Relaxed structures from a DFT study of Fe on Ge's site at the 90° Shockley partial in Ge (Fd-3m)

They can include metastable forms and reference structures, such as a clean host or a free molecule. Learned potentials proposed many of the starting structures, and made any amorphous part.

The defect in the dipole's cell (FeGe575, charge -1, net moment 3 μB), relaxed in r2SCAN:
576
Lattice="19.6782 -19.7375 0.0104 21.9969 19.7375 -0.0297 0 0 16.0607" pbc="T T T"
Ge 20.502 -16.856 0.015
Ge 22.784 -16.02 0.012
Ge 15.742 -13.555 0.008
Ge 22.695 -13.562 0.008
Ge 18.058 -12.732 0.01
Ge 24.973 -12.698 0.005
Ge 11.013 -10.29 0.01
Ge 18.026 -10.264 0.007
Ge 24.946 -10.257 0.002
Ge 20.347 -9.447 0.006
Ge 20.378 -6.985 0.007
Ge 15.734 -6.154 0
Ge 22.702 -6.163 0.003
Ge 29.57 -6.215 0.01
Ge 8.611 -6.146 0.007
Ge 29.592 -3.78 0.023
Ge 36.286 -3.77 -0.004
Ge 15.837 -3.685 0.001
Ge 22.81 -3.701 0.003
Ge 3.822 -2.88 0.021
Ge 18.21 -2.876 0.001
Ge 25.141 -2.877 -0.003
Ge 18.53 -0.424 0.009
Ge 1.119 0.414 0.035
Ge 20.867 0.417 -0.009
Ge 7.674 2.916 -0.006
Ge 21.166 2.869 0.002
Ge 35.531 2.852 0.004
Ge 14.362 3.019 0.016
Ge 23.517 3.694 0.003
Ge 37.834 3.715 -0.015
Ge 16.665 3.767 0.003
Ge 30.672 6.072 0.007
Ge 16.723 6.204 0.006
Ge 23.62 6.157 -0.002
Ge 33.011 6.946 -0.014
Ge 19.03 7.008 -0.001
Ge 25.965 6.96 0.003
Ge 25.988 9.432 -0.003
Ge 12.157 9.458 -0.013
Ge 19.045 9.457 0.002
Ge 14.453 10.266 0.024
Ge 21.35 10.282 -0.007
Ge 28.321 10.252 0.008
Ge 21.309 12.74 -0.008
Ge 28.289 12.732 -0.006
Ge 16.702 13.528 -0.008
Ge 23.615 13.562 -0.011
Ge 23.515 16.023 -0.011
Ge 18.868 16.84 -0.009
Ge 31.879 -2.954 0.13
Ge 3.487 -0.416 0.083
Ge 7.948 0.448 0.072
Ge 30.684 3.567 0.072
Ge 14.418 12.701 0.06
Ge 13.927 0.642 0.274
Ge 32.239 -0.542 0.557
Ge 11.606 0.649 1.304
Ge 34.609 -0.576 1.761
Ge 11.046 3.001 1.841
Ge 12.198 -6.082 1.941
Ge 12.233 -3.577 1.874
Ge 24.363 0.396 1.937
Ge 8.717 7.066 1.937
Ge 17.042 -16.848 2.019
Ge 19.337 -16.015 2.023
Ge 19.235 -13.557 2.017
Ge 26.125 -13.529 1.998
Ge 14.529 -12.763 2.015
Ge 21.537 -12.734 2.014
Ge 14.518 -10.276 2.008
Ge 21.503 -10.277 2.01
Ge 28.376 -10.249 1.982
Ge 30.689 -9.494 2.003
Ge 9.842 -9.439 2.022
Ge 16.852 -9.448 2.018
Ge 23.805 -9.445 2.011
Ge 30.674 -7.075 2.012
Ge 16.883 -6.972 2.02
Ge 23.833 -6.995 2.01
Ge 9.844 -6.929 2.01
Ge 19.226 -6.163 2.016
Ge 26.141 -6.182 2.003
Ge 5.029 -3.692 2.033
Ge 19.334 -3.697 2.02
Ge 26.227 -3.735 2.003
Ge 35.159 -2.96 2.009
Ge 21.683 -2.872 2.009
Ge 28.532 -2.944 2.04
Ge 7.351 -2.829 2.042
Ge 14.679 -2.815 1.986
Ge 29.088 -0.55 1.982
Ge 21.985 -0.419 1.99
Ge 17.497 0.425 2.038
Ge 39.345 0.423 1.99
Ge 31.887 2.628 2.04
Ge 24.686 2.849 1.992
Ge 4.264 2.885 2.014
Ge 17.726 2.882 2.014
Ge 27.091 3.616 1.989
Ge 34.211 3.609 1.988
Ge 20.05 3.705 2.01
Ge 6.509 3.767 1.979
Ge 13.275 3.898 1.996
Ge 27.148 6.103 1.994
Ge 34.198 6.101 1.987
Ge 20.151 6.163 2.006
Ge 13.301 6.303 2.01
Ge 29.511 6.903 2.031
Ge 15.61 7.04 2.013
Ge 22.473 6.99 2.003
Ge 29.515 9.411 2.011
Ge 15.607 9.468 2.024
Ge 22.501 9.453 2.003
Ge 17.9 10.288 2.008
Ge 24.825 10.273 2
Ge 17.853 12.733 2.007
Ge 24.793 12.741 1.999
Ge 20.143 13.559 2
Ge 27.114 13.576 2.001
Ge 20.035 16.011 1.993
Ge 22.317 16.847 1.992
Ge 21.998 19.31 2.002
Ge 32.947 -6.241 2.095
Ge 15.181 -0.384 2.084
Ge 4.664 0.433 2.088
Ge 32.899 -3.808 2.165
Ge 7.08 -0.357 2.196
Fe 31.291 0.334 2.548
Ge 11.742 -0.357 3.608
Ge 35.713 0.369 3.83
Ge 11.129 -2.765 3.909
Ge 38.14 -0.43 3.935
Ge 27.774 0.318 3.897
Ge 9.889 3.853 3.861
Ge 9.875 6.277 3.921
Ge 20.511 -16.851 4.03
Ge 22.79 -16.011 4.031
Ge 15.732 -13.577 4.019
Ge 22.691 -13.56 4.022
Ge 18.051 -12.747 4.023
Ge 24.979 -12.729 4.016
Ge 11.01 -10.305 4.025
Ge 18.025 -10.28 4.02
Ge 24.941 -10.286 4.015
Ge 20.346 -9.459 4.019
Ge 27.233 -9.465 3.999
Ge 13.337 -9.426 4.007
Ge 20.38 -6.996 4.018
Ge 27.236 -7.038 4.012
Ge 13.352 -6.921 3.985
Ge 29.547 -6.303 4.022
Ge 22.699 -6.166 4.016
Ge 8.681 -6.058 4.028
Ge 15.715 -6.127 4.026
Ge 29.565 -3.9 4.031
Ge 22.808 -3.708 4.012
Ge 36.298 -3.746 4.029
Ge 15.791 -3.646 4.034
Ge 8.667 -3.536 4.022
Ge 3.792 -2.89 4.029
Ge 18.186 -2.861 4.028
Ge 25.13 -2.885 4.005
Ge 3.466 -0.425 4.036
Ge 25.418 -0.432 3.96
Ge 1.137 0.423 4.01
Ge 20.884 0.415 4.03
Ge 28.224 2.762 4.018
Ge 35.489 2.847 3.97
Ge 14.298 2.908 3.98
Ge 21.179 2.87 4.012
Ge 7.623 3.015 4.013
Ge 16.611 3.713 4.016
Ge 23.532 3.69 3.997
Ge 37.812 3.689 3.992
Ge 16.701 6.168 4.018
Ge 23.633 6.159 4.002
Ge 33.005 6.924 4.002
Ge 19.012 6.986 4.011
Ge 25.982 6.965 3.995
Ge 12.162 7.072 4.014
Ge 19.035 9.439 4.009
Ge 26.007 9.448 4
Ge 12.152 9.49 4.021
Ge 14.46 10.26 4.035
Ge 21.339 10.27 4.009
Ge 28.346 10.285 4.007
Ge 21.299 12.728 4.006
Ge 28.338 12.785 4.002
Ge 16.702 13.544 4.018
Ge 23.603 13.551 4.003
Ge 23.494 16.009 3.997
Ge 18.875 16.856 3.994
Ge 18.509 -0.408 4.085
Ge 14.038 0.446 4.063
Ge 30.685 3.483 4.061
Ge 30.67 6.02 4.053
Ge 14.432 12.686 4.063
Ge 31.766 -2.933 4.199
Ge 8.049 0.626 4.3
Ge 31.154 -0.571 4.785
Ge 10.359 0.639 5.342
Ge 28.892 -0.664 5.821
Ge 39.33 0.41 5.942
Ge 10.925 2.98 5.87
Ge 17.018 -16.861 6.032
Ge 19.321 -16.029 6.037
Ge 19.225 -13.569 6.034
Ge 26.125 -13.513 6.038
Ge 14.553 -12.741 6.025
Ge 21.529 -12.744 6.032
Ge 14.528 -10.262 6.012
Ge 21.492 -10.288 6.03
Ge 28.386 -10.26 6.001
Ge 23.794 -9.462 6.022
Ge 30.686 -9.464 6.039
Ge 9.839 -9.447 6.032
Ge 16.861 -9.445 6.024
Ge 16.892 -6.976 6.021
Ge 23.812 -7.016 6.025
Ge 30.68 -7.044 6.048
Ge 9.842 -6.94 6.032
Ge 19.234 -6.165 6.023
Ge 26.115 -6.212 6.019
Ge 12.191 -6.09 6.008
Ge 26.171 -3.779 6.023
Ge 5.01 -3.714 6.025
Ge 19.345 -3.703 6.022
Ge 12.219 -3.587 5.984
Ge 28.469 -3.041 6.017
Ge 21.694 -2.873 6.019
Ge 35.156 -2.91 6.032
Ge 7.312 -2.825 6.017
Ge 22.009 -0.422 6.022
Ge 34.864 -0.443 5.964
Ge 24.354 0.411 5.988
Ge 4.27 2.898 6.027
Ge 17.713 2.875 6.026
Ge 24.661 2.865 6.011
Ge 13.236 3.742 5.997
Ge 20.047 3.697 6.016
Ge 27.043 3.658 5.993
Ge 34.309 3.661 6.02
Ge 6.521 3.79 6.042
Ge 27.128 6.132 6.01
Ge 34.231 6.138 6.008
Ge 13.27 6.188 6.005
Ge 20.149 6.16 6.017
Ge 29.486 6.933 6.024
Ge 8.734 7.045 5.956
Ge 15.575 6.995 6.025
Ge 22.476 6.979 6.011
Ge 15.59 9.438 6.038
Ge 22.5 9.443 6.013
Ge 29.504 9.43 6.017
Ge 17.892 10.256 6.015
Ge 24.824 10.258 6.009
Ge 17.857 12.701 6.009
Ge 24.787 12.727 6.007
Ge 20.139 13.559 6.01
Ge 27.105 13.556 6.007
Ge 20.04 16.018 6.004
Ge 22.326 16.85 6.005
Ge 22.022 19.318 5.98
Ge 32.973 -6.254 6.084
Ge 32.936 -3.83 6.129
Ge 14.633 -2.814 6.066
Ge 6.8 -0.386 6.127
Ge 4.496 0.43 6.066
Ge 17.327 0.431 6.094
Ge 31.995 2.775 6.126
Ge 14.9 -0.346 6.202
Ge 32.585 0.36 6.488
Ge 10.226 -0.39 7.622
Ge 10.848 -2.803 7.916
Ge 27.91 0.336 7.877
Ge 36.025 0.378 7.934
Ge 9.891 3.84 7.911
Ge 20.506 -16.856 8.044
Ge 22.787 -16.019 8.043
Ge 15.736 -13.564 8.039
Ge 22.697 -13.561 8.039
Ge 18.054 -12.737 8.042
Ge 24.976 -12.695 8.037
Ge 11.008 -10.3 8.042
Ge 18.022 -10.269 8.038
Ge 24.949 -10.253 8.033
Ge 13.344 -9.455 8.021
Ge 20.344 -9.45 8.037
Ge 27.25 -9.435 8.009
Ge 13.377 -6.966 7.999
Ge 20.374 -6.987 8.038
Ge 27.269 -6.996 8.025
Ge 15.732 -6.158 8.031
Ge 22.697 -6.164 8.034
Ge 8.609 -6.146 8.036
Ge 36.313 -3.792 8.01
Ge 8.523 -3.669 8.027
Ge 15.835 -3.688 8.031
Ge 22.801 -3.702 8.036
Ge 3.82 -2.881 8.048
Ge 18.209 -2.877 8.03
Ge 25.131 -2.881 8.027
Ge 18.534 -0.424 8.035
Ge 25.502 -0.434 7.967
Ge 38.33 -0.433 7.991
Ge 20.873 0.416 8.012
Ge 28.212 2.802 7.985
Ge 35.524 2.819 8.028
Ge 7.674 2.916 8.024
Ge 21.166 2.87 8.027
Ge 14.364 3.019 8.045
Ge 23.518 3.693 8.02
Ge 37.825 3.707 8.024
Ge 16.667 3.767 8.031
Ge 30.651 6.079 8.034
Ge 16.724 6.205 8.033
Ge 23.62 6.156 8.023
Ge 9.868 6.261 7.965
Ge 32.999 6.931 8.013
Ge 12.167 7.034 8.008
Ge 19.031 7.009 8.026
Ge 25.965 6.959 8.021
Ge 25.987 9.432 8.022
Ge 12.16 9.454 8.016
Ge 19.046 9.458 8.027
Ge 28.32 10.249 8.028
Ge 14.458 10.258 8.05
Ge 21.351 10.28 8.021
Ge 21.309 12.739 8.018
Ge 28.288 12.73 8.02
Ge 16.716 13.512 8.015
Ge 23.615 13.56 8.016
Ge 23.513 16.021 8.014
Ge 18.886 16.836 8.015
Ge 29.577 -6.197 8.05
Ge 29.609 -3.753 8.058
Ge 3.487 -0.417 8.11
Ge 1.121 0.413 8.06
Ge 7.946 0.447 8.102
Ge 30.627 3.577 8.051
Ge 14.429 12.691 8.081
Ge 31.918 -2.98 8.182
Ge 13.929 0.641 8.304
Ge 32.493 -0.647 8.749
Ge 11.608 0.648 9.333
Ge 34.795 -0.63 9.78
Ge 12.233 -3.576 9.903
Ge 11.047 3 9.87
Ge 17.048 -16.852 10.049
Ge 19.237 -13.557 10.046
Ge 26.126 -13.53 10.028
Ge 14.505 -12.796 10.045
Ge 21.539 -12.732 10.044
Ge 14.502 -10.298 10.038
Ge 21.504 -10.274 10.04
Ge 28.378 -10.252 10.012
Ge 16.84 -9.463 10.048
Ge 30.692 -9.5 10.032
Ge 23.807 -9.44 10.042
Ge 30.682 -7.082 10.04
Ge 23.833 -6.989 10.04
Ge 9.842 -6.927 10.039
Ge 19.219 -6.169 10.047
Ge 26.143 -6.172 10.033
Ge 12.197 -6.081 9.971
Ge 26.232 -3.719 10.035
Ge 35.219 -3.022 10.044
Ge 21.674 -2.875 10.04
Ge 14.68 -2.814 10.016
Ge 28.791 -0.457 9.997
Ge 21.966 -0.419 10.025
Ge 24.334 0.404 9.976
Ge 39.366 0.421 10.019
Ge 4.264 2.884 10.044
Ge 17.728 2.884 10.044
Ge 24.665 2.857 10.025
Ge 34.172 3.527 10.024
Ge 27.061 3.638 10.019
Ge 20.054 3.705 10.04
Ge 6.51 3.765 10.01
Ge 13.277 3.896 10.026
Ge 27.134 6.12 10.026
Ge 34.16 6.051 10.018
Ge 20.152 6.164 10.035
Ge 13.303 6.301 10.039
Ge 15.612 7.037 10.043
Ge 22.476 6.988 10.033
Ge 8.718 7.064 9.967
Ge 29.508 9.424 10.039
Ge 22.501 9.452 10.033
Ge 17.904 10.283 10.038
Ge 24.825 10.27 10.03
Ge 17.861 12.727 10.037
Ge 24.791 12.739 10.029
Ge 20.149 13.555 10.03
Ge 27.112 13.574 10.029
Ge 20.043 16.006 10.023
Ge 22.323 16.845 10.023
Ge 22.012 19.308 10.033
Ge 19.342 -16.015 10.053
Ge 9.839 -9.437 10.051
Ge 16.874 -6.983 10.051
Ge 32.969 -6.284 10.129
Ge 5.025 -3.693 10.062
Ge 19.326 -3.701 10.051
Ge 28.544 -2.92 10.072
Ge 7.348 -2.829 10.072
Ge 15.186 -0.384 10.114
Ge 4.658 0.431 10.12
Ge 17.503 0.425 10.068
Ge 31.707 2.761 10.131
Ge 29.495 6.92 10.058
Ge 15.612 9.465 10.054
Ge 32.952 -3.863 10.183
Ge 7.075 -0.358 10.227
Ge 31.08 0.355 10.435
Ge 11.744 -0.356 11.637
Ge 11.129 -2.764 11.938
Ge 35.772 0.358 11.868
Ge 9.889 3.851 11.891
Ge 15.73 -13.581 12.048
Ge 24.979 -12.731 12.046
Ge 18.023 -10.282 12.049
Ge 24.939 -10.287 12.044
Ge 20.344 -9.459 12.048
Ge 27.232 -9.469 12.027
Ge 13.335 -9.427 12.036
Ge 20.377 -6.997 12.048
Ge 27.232 -7.043 12.039
Ge 13.351 -6.922 12.014
Ge 29.542 -6.313 12.042
Ge 22.696 -6.166 12.046
Ge 22.8 -3.709 12.043
Ge 25.122 -2.886 12.039
Ge 25.354 -0.429 12.02
Ge 38.176 -0.434 11.971
Ge 27.671 0.371 11.986
Ge 35.492 2.83 12.006
Ge 14.3 2.908 12.011
Ge 21.177 2.871 12.047
Ge 7.623 3.013 12.043
Ge 16.613 3.713 12.048
Ge 23.531 3.692 12.04
Ge 37.813 3.688 12.016
Ge 16.702 6.168 12.05
Ge 23.63 6.161 12.038
Ge 9.875 6.274 11.95
Ge 33.001 6.926 12.036
Ge 19.013 6.986 12.043
Ge 25.979 6.967 12.037
Ge 12.164 7.067 12.043
Ge 19.035 9.439 12.044
Ge 26.005 9.45 12.036
Ge 12.155 9.484 12.05
Ge 21.341 10.269 12.042
Ge 28.343 10.29 12.041
Ge 21.3 12.727 12.041
Ge 28.335 12.788 12.033
Ge 23.604 13.549 12.036
Ge 23.493 16.008 12.032
Ge 18.893 16.849 12.031
Ge 20.514 -16.852 12.06
Ge 22.792 -16.012 12.061
Ge 22.692 -13.561 12.052
Ge 18.05 -12.749 12.051
Ge 11.007 -10.302 12.053
Ge 8.68 -6.056 12.058
Ge 15.713 -6.128 12.056
Ge 29.563 -3.909 12.055
Ge 36.326 -3.771 12.079
Ge 15.789 -3.646 12.064
Ge 8.666 -3.534 12.051
Ge 3.792 -2.891 12.062
Ge 18.184 -2.861 12.06
Ge 3.463 -0.427 12.072
Ge 18.508 -0.408 12.12
Ge 1.132 0.42 12.051
Ge 14.04 0.447 12.092
Ge 20.883 0.416 12.072
Ge 28.171 2.806 12.068
Ge 30.646 6.083 12.1
Ge 14.466 10.246 12.071
Ge 14.445 12.668 12.105
Ge 16.715 13.525 12.057
Ge 31.791 -3.01 12.196
Ge 30.612 3.581 12.164
Ge 8.047 0.624 12.33
Ge 31.213 -0.66 12.711
Ge 10.36 0.638 13.372
Ge 28.923 -0.652 13.8
Ge 10.924 2.98 13.9
Ge 14.53 -10.258 14.041
Ge 28.385 -10.263 14.029
Ge 26.119 -6.208 14.046
Ge 12.191 -6.088 14.038
Ge 26.179 -3.772 14.05
Ge 12.219 -3.586 14.014
Ge 28.482 -3.034 14.037
Ge 7.313 -2.825 14.049
Ge 34.892 -0.443 13.986
Ge 39.316 0.408 13.997
Ge 13.236 3.741 14.028
Ge 34.319 3.673 14.047
Ge 34.236 6.148 14.039
Ge 13.27 6.187 14.037
Ge 8.733 7.043 13.985
Ge 22.475 6.98 14.047
Ge 22.5 9.444 14.047
Ge 24.824 10.259 14.045
Ge 24.787 12.728 14.04
Ge 20.14 13.558 14.047
Ge 27.105 13.557 14.041
Ge 20.042 16.018 14.047
Ge 22.326 16.85 14.043
Ge 22.013 19.317 14.026
Ge 17.02 -16.86 14.06
Ge 19.322 -16.029 14.063
Ge 19.226 -13.568 14.062
Ge 26.124 -13.514 14.068
Ge 14.557 -12.736 14.054
Ge 21.529 -12.744 14.061
Ge 21.493 -10.286 14.059
Ge 23.796 -9.46 14.051
Ge 30.686 -9.469 14.063
Ge 9.839 -9.442 14.063
Ge 16.863 -9.443 14.054
Ge 30.678 -7.051 14.07
Ge 16.893 -6.974 14.051
Ge 23.815 -7.012 14.054
Ge 9.842 -6.937 14.061
Ge 32.972 -6.26 14.115
Ge 19.235 -6.164 14.054
Ge 5.01 -3.714 14.058
Ge 19.345 -3.702 14.054
Ge 21.693 -2.873 14.054
Ge 35.151 -2.914 14.057
Ge 14.633 -2.812 14.097
Ge 22.006 -0.421 14.072
Ge 4.496 0.429 14.1
Ge 17.325 0.431 14.127
Ge 24.351 0.412 14.065
Ge 31.992 2.818 14.145
Ge 4.27 2.897 14.058
Ge 17.712 2.876 14.059
Ge 24.66 2.866 14.059
Ge 20.046 3.698 14.051
Ge 27.043 3.659 14.076
Ge 6.521 3.789 14.072
Ge 27.127 6.135 14.057
Ge 20.148 6.16 14.051
Ge 15.576 6.993 14.059
Ge 29.478 6.955 14.084
Ge 15.591 9.434 14.078
Ge 29.501 9.445 14.057
Ge 17.892 10.254 14.054
Ge 17.858 12.699 14.056
Ge 32.931 -3.836 14.167
Ge 6.8 -0.386 14.16
Ge 14.898 -0.345 14.233
Ge 32.608 0.402 14.368
Ge 10.228 -0.39 15.652
Ge 10.849 -2.803 15.946
Ge 9.891 3.84 15.941
Ge 27.246 -9.441 16.037
Ge 13.38 -6.96 16.028
Ge 25.576 -0.439 16.008
Ge 38.277 -0.432 16.04
Ge 28.044 0.286 15.966
Ge 35.954 0.393 16.008
Ge 28.271 2.77 16.034
Ge 9.867 6.262 15.995
Ge 12.165 7.037 16.039
Ge 13.35 -9.447 16.052
Ge 27.263 -7.004 16.052
Ge 8.525 -3.669 16.057
